DFT results

crystal	space group	case	theory	remark	result
gas-phase ligand-exchange reaction Ru(CH3)2Cl2 + Al(CH3)3 → Ru(CH3)3Cl + Al(CH3)2Cl	-	-	PW6B95-D3(BJ)//ωB97X-D3(BJ)	not checked against measurements	ΔH_TS (T = 298 K, triplet, step 2/2, rel. to separated reactants) -89.7 kJ mol⁻¹
OH + H on Si(100)-(2×1), one each per dimer, OH same-side along the row	-	recoil ejection of Si from the surface, θ = 0° kick along the outward normal to Si, anchored by 4 Si-Si bonds, 3.26 Å below the highest atom, 1.18 nm² cell, 0 K	DFT (r2SCAN)	this method missed its lab check on differences between elements' cohesive energies	energy cost of removing a neutral silicon atom with all atomic positions fixed 9.02 eV
HfO2:La (Pca2₁, 6.25% cation-site substitution, 1.56% of O sites vacant for charge balance)	-	ε = +1% (biaxial), (111) film, Hf30La2O63 SQS supercell, uniform P reversal, oxygen moving across the cation planes via a Pbcm structure	DFT-PBEsol	not checked against measurements	polarisation switching barrier 156.3 meV per formula unit; ΔE(reversed − initial), same dopant site occupancy 2.3 meV per formula unit; ½ΔP on switching, c-axis component 67.9 μC/cm²
w-aluminum nitride	-	sodium dopant on an aluminum site, spin-1/2 center with charge -1, near-Cs symmetry	hybrid DFT (HSE06)	-	total spin-up minus spin-down population of the Al atoms 0.00 electrons; total spin-up minus spin-down population of the N atoms 0.97 electrons; total spin-up minus spin-down population of the Na atoms 0.03 electrons
pristine p(2×2)-reconstructed Ge(100) with buckled dimers	-	C atom (bonded to 3 H and N; one of 6 alike) of intact adsorbed ZrCp(NMe2)3, coverage = 0.78/nm2	PBEsol ΔSCF on r2SCAN+rVV10 geometries	not checked against measurements	C 1s CLS w.r.t. C coordinated to 3 H and 1 N in the free CpZr(NMe2)3 molecule -0.19 eV
amorphous indium zinc oxide with an atomic In:Zn ratio of 1:3	-	O atom (bonded to 4 Zn; 3.73 Å from the defect) at interstitial H (charge +1; as a hydroxyl; nearest metals Zn at 2.3 Å, Zn at 2.5 Å, In at 2.8 Å, In at 2.8 Å and In at 3.0 Å)	HSE06 on r2SCAN geometries	such values missed their lab check; a learned potential made the glass; includes a lasting rearrangement of the glass	C_Q(¹⁷O) 1.64 MHz
HfO2/SiO2 dielectric stack on the (001) surface of Si0.75Ge0.25 constrained in plane to the Si lattice constant	-	Si atom (bonded to 1 P at 2.33 Å, 2 Si at 2.37 to 2.39 Å and 1 Ge at 2.41 Å; bonded to the added P; 4.5 Å into the Si0.75Ge0.25 from the Si0.75Ge0.25/SiO2 interface at the channel's upper face) at P on Si's site with added H (charge 0; 1.9 Å into the Si0.75Ge0.25 from the Si0.75Ge0.25/SiO2 interface at the channel's upper face) in a stack	r2SCAN ΔSCF on HSE06 geometries	atoms' shifts narrowly missed their lab check; one small model of the interface; the alloy is an ordered stand-in; the frozen core made Si's shifts 12% too large in test molecules	Si 2p CLS vs. the mean BE in the defect-free Si0.75Ge0.25 interior 0.67 eV
Mg substituting for one N atom 2.4 Å below the N-terminated (10-11) surface of TaN in the ε phase	-	Mg displaced from the lattice site after relaxation	BEEF-vdW on rescaled rev-vdW-DF2 geometries	the same calculation in rev-vdW-DF2 missed its lab check on pure metals; metastable, as the impurity lies over 1 eV lower away from the site	substitution energy E_sub, Mg on N site, μ_Mg = μ(bulk Mg), μ_N = μ(NH3, gas) − 3/2 μ(H2) 7.91 eV
alpha-alumina	-	yttrium-vacancy pair (Y_Al–V_O), charge +1, spin 1/2, about C1 symmetry, nucleus: Al with 5 O at 1.82 to 1.95 Å, with the most spin	hybrid DFT (HSE06)	-	²⁷Al quadrupolar coupling constant 3.64 MHz; η_Q 0.84; ∫(ρ↑ − ρ↓) dV over the atom's Voronoi cell 0.244 electrons; s-orbital spin population in the atom's PAW sphere 0.020 electrons; p-projected spin magnetization within the atom's PAW sphere 0.035 electrons; N_d↑ − N_d↓ in the atom's PAW sphere 0.014 electrons
aqueous-phase Si–Ge bond scission in the SiGe cluster model SiH2(GeH3)-GeH3 by HF in the presence of acetic acid	-	extra explicit H2O: 3, etchant: 1 mol/L, preassociated, mechanism: associative	PBE0-D3(BJ)/SMD//B3LYP-D4	this method missed its lab check	ΔG_RC relative to isolated reactants (T = 25 °C) 30.8 kJ mol⁻¹
carbon at the Σ5 (210)[001] symmetric tilt grain boundary in bcc tungsten	-	0.90 nm² per solute atom	RPBE	only its sign in r2SCAN was checked against measurements	effect of solute on work of separation, per solute atom, Rice-Wang (positive = cohesion-enhancing, negative = embrittling), ground-state solute site on either fracture surface -0.47 eV
clean β-Ga2O3(010) surface	-	N atom (in C4H12NSi; bonded to 2 C and Si, and to Ga of the surface) of reacted SiMe2(NMe2)2 (split into C4H12NSi (on Ga and O) and C2H6N (on Ga)), coverage = 0.73/nm2	HSE06 ΔSCF on r2SCAN+rVV10 geometries	not checked against measurements; the surface is metastable, as it has a lower form; other products may be lower	N 1s core-level binding energy minus that of N bonded to 2 C and one Si in SiMe2(NMe2)2(g) 1.82 eV
GaAs(110) surface carrying 4.4 adsorbed hydrogen atoms per nm², with no adsorbates beforehand	-	removal of one surface atom as GaH(g), 1.35 nm² supercell	RPBE//r2SCAN+rVV10	not checked against measurements; an upper bound	lowest-energy removal cost among the sites examined, any ligands taken off the surface 3.08 eV
gold	Fm-3m, No. 225	under uniaxial tension along [100], all other stress components relaxed	DFT (r2SCAN)	past the first instability in r2SCAN	volumetric strain at a tensile strain of 7.5% 1.2 %
non-polar Pbcn phase of HfO2 with 3.12% of the cations replaced by Y and 3.12% by V	-	stress-free, Hf30YVO64 SQS supercell, one configuration	r2SCAN+rVV10	-	average Bader charge of Y 2.26 e; average Bader charge of Hf 2.74 e; average Bader charge of V 2.39 e; average Bader charge of O -1.36 e
amorphous indium zinc oxide with an atomic In:Zn ratio of 1:2	-	O atom (bonded to 3 In and 1 Zn; 2.71 Å from the defect) at an O vacancy holding two H (charge +2; as one H on metal and a hydroxyl; the missing O was bonded to 1 In and 3 Zn; nearest metals Zn at 1.7 Å, In at 1.9 Å, Zn at 2.2 Å, Zn at 2.7 Å and In at 3.3 Å)	DFT (r2SCAN)	such values missed their lab check; a learned potential made the glass; the sign means little, as η is near 1	C_Q(¹⁷O) -2.66 MHz; asymmetry parameter η of the electric field gradient tensor 0.96
gas-phase ligand-exchange reaction TaH(CH3O)4 + BH3 → TaH2(CH3O)3 + BH2OCH3	-	-	ωB97M-V//ωB97X-D3(BJ)	not checked against measurements	enthalpy change from reactants to products at 298 K -7.6 kJ mol⁻¹; Gibbs free energy of reaction at 100 °C and 1 bar -17.8 kJ mol⁻¹; Gibbs free energy of reaction at 200 °C and 1 bar -20.9 kJ mol⁻¹; Gibbs free energy of reaction at 300 °C and 1 bar -24.1 kJ mol⁻¹; Gibbs free energy of reaction at 400 °C and 1 bar -27.2 kJ mol⁻¹
wurtzite gallium nitride	-	manganese-phosphorus pair (Mn_Ga–P_N), charge +2, spin 1, about C3v symmetry, nucleus: Ga with 4 N at 1.94 to 1.98 Å, 4.82 Å from the atom with the most spin	DD-PBE0 on HSE06 geometries	the isotropic part lacks core polarization	isotropic hyperfine parameter a(⁶⁹Ga) 1.05 MHz; ⁶⁹Ga anisotropic hyperfine parameter b (A∥ = a + 2b) 0.33 MHz
wurtzite ZnO(10-10) fluorinated to 11.9 F/nm²	-	F atom (in F6W; bonded to W, and to Zn of the surface; one of 3 alike) of reacted WF6 (split into F5W (on O and Zn) and F (on Zn)), coverage = 0.75/nm2	HSE06 ΔSCF on r2SCAN+rVV10 geometries	its lab check passed, but had no case like this; the surface is metastable, as it has a lower form; other products may be lower	E_B(F 1s) (adsorbate-free surface E_vac = 0, calibrated to one experimental line) 692.22 eV
NH2-adsorbed slab of hydroxylated tetragonal SrTiO3(001), SrO-ended, with 3.3/nm² OH bridging pairs of Sr and 3.3/nm² lattice OH	-	molecular adsorption, coverage 0.83 nm⁻²	HSE06-D3//r2SCAN+rVV10	not checked against measurements; the real surface's reconstruction is left out; the surface is metastable, as it has a lower form	E_ads (negative for stable adsorption) -0.65 eV
CH3CH2CH* → CH3CH2C* + H* on the Si-terminated Mo5Si3(110) surface	-	-	RPBE//rev-vdW-DF2	-	forward activation barrier from the adsorbed reactant 0.64 eV
Si4O5N2 (amorphous)	-	reaction Si-N + HCl → Si-Cl + H-N of one molecule with one Si-N bond, single site selected for low E_TS, d(Si–N) = 1.75 Å, attacked Si bonded to 2 O + 2 N, leaving N to 3 Si, ∠Si–N–Si = 115° and 129° from this bond	transition-state theory on r2SCAN+rVV10	not checked against measurements; a learned potential made the glass; may be several orders of magnitude too high; rough, as the saddle's unstable mode wasn't resolved; the attacked bond doesn't fully break; no tunnelling or back reaction	intrinsic rate constant at 25 °C with the molecule in place at the bond (log10 of the value in s⁻¹) 3.1; log₁₀ k_eff (effective rate per bond in s⁻¹, equilibrium with 1 bar gas, 25 °C) 3.0
isolated Sn adatom on Mo(211)	-	-	DFT-PBEsol	the same calculation in r2SCAN+rVV10 missed its lab check on barriers	E_d (hopping, easiest direction) 0.379 eV; hopping barrier in the direction with the second-lowest diffusion barrier 1.690 eV; surface exchange barrier 1.673 eV
near-interfacial oxygen vacancy in the GeO2/Ge(001) system	-	0.9 Å from interface 2 in a-GeO2, coordinated by 2 Ge	TASK	one site in one model; a metastable level in HSE06; the same calculation in HSE06 missed its lab check	energy of the -1/-2 charge transition level above the valence-band maximum of germanium 0.58 eV